Compound, System, Functional, Remark, Result
CH3CH(CH3)OH adsorbed on Ir(111) with a precoverage of 7.8 CO nm⁻², supercell area of 1.03 nm², rev-vdW-DF2, "the layer rearranges into a higher form than its reference, and a lower one may exist", "shortest interfacial O–Ir bond, adsorbate O to surface Ir 2.31 Å; r_max(C–C), adsorbate-internal bonds 1.52 Å; C–O bond distance in the adsorbate 1.48 Å"
O3 adsorbed on the clean IrO2(110) surface, molecularly adsorbed at 0.83 per nm², vdW-DF2, the thin slab distorts, closest bonding distance of adsorbate O to surface Ir 1.97 Å